Computed values

Al6Cu2Ni3Co (No. 38)
functional: DFT (LDA)
density of states within about 0.4 eV of the Fermi energy: 0.392 states/eV per atom

Sn3GaSc2 (No. 141)
functional: optPBE-vdW
density of states within about 0.4 eV of the Fermi energy: 0.512 states/eV per atom